Computed values

Crystal; System; Theory; Remark; Result
gaseous GaCl(NMe2)2⁺; doublet, cation of: chlorobis(dimethylamido)gallium; ωB97X-D3(BJ); -; "Ga Hirshfeld charge 0.61 e; Cl Hirshfeld charge -0.13 e; q_min (Hirshfeld, one NMe2 ligand) 0.02 e; max. Hirshfeld charge per NMe₂ ligand 0.49 e; net Hirshfeld spin population at the Ga site 0.02; net Hirshfeld spin population at the Cl site 0.00"
one Ti atom on a substrate-free 1T-PtSe₂ single layer with an isolated Se vacancy in the upper atomic plane of Se; -; HSE06+rVV10 on r²SCAN+rVV10 geometries; the same calculation in r2SCAN+rVV10 missed its lab check; E_TS (through-sheet penetration, free atom = 0) -2.96 eV
decomposition of adsorbed CH₃C to adsorbed CH₃ and adsorbed atomic carbon on the W(110) surface; -; optB88-vdW//rev-vdW-DF2; not checked against measurements; reaction energy E_rxn, non-interacting separate adsorbates 0.16 eV
amorphous InGaZnO_x (In/Ga/Zn molar ratio 1/4/1); "In atom (neighbours O at 2.15, 2.17, 2.18, 2.19 and 2.20 Å; nearest metal Ga at 3.06 Å; 4.1 Å from the defect) at an O vacancy (charge +1; the missing O was bonded to 1 In and 2 Ga; nearest metals In at 1.6 Å, Ga at 2.6 Å, Ga at 3.1 Å, Zn at 3.3 Å and Ga at 3.4 Å)"; LAK on r²SCAN geometries; "not checked against measurements; a learned potential made the glass; the isotropic part lacks core polarization; this form is never the stable one in HSE06"; "isotropic part of the ¹¹⁵In hyperfine tensor 103 MHz; smallest-magnitude principal value of the ¹¹⁵In hyperfine tensor 103 MHz; A_mid(¹¹⁵In) (hyperfine principal value of intermediate magnitude) 103 MHz; A_max(¹¹⁵In) (hyperfine principal value of largest magnitude) 104 MHz"
wurtzite AlN with Lu on 33.3% of the cation sites; (0001) film at +1% biaxial strain, one quasi-random Al32Lu16N48 cell; r²SCAN+rVV10; this method missed its lab check; k_t^2 19.8 %
SiH3(NMe2) on the adsorbate-free Rh(111) surface; coverage 1.01 per nm², reacted: split into SiC2H6N (on Rh) and 3 × H (on Rh), 3 Si-H bonds opened; rev-vdW-DF2; -; shortest interfacial Si-Rh bond, adsorbate Si to substrate Rh 2.28 Å
free pair of neutral niobium and indium atoms; ΔE = E_pair − ΣE_atom, lowest electronic state identified; scalar-relativistic Hartree-Fock; not checked against measurements; "two-body interaction energy at 0.8 Å separation 588.8 eV; two-body interaction energy at 0.9 Å separation 360.5 eV; two-body interaction energy at 1 Å separation 230.4 eV; two-body interaction energy at 1.1 Å separation 152.7 eV; two-body interaction energy at 1.2 Å separation 103.8 eV; two-body interaction energy at 1.3 Å separation 71.60 eV"
reactant adduct in the vapor-phase protolysis step BCl₃ + (CH₃)₂NNH₂ → BCl₂NHN(CH₃)₂ + HCl; multiplicity: singlet; ωB97X-D3(BJ); -; "entropy change from the isolated reactants at 298 K and 1 bar -182.1 J/(mol K); net charge of the first reactant fragment from Hirshfeld population analysis -0.37 e"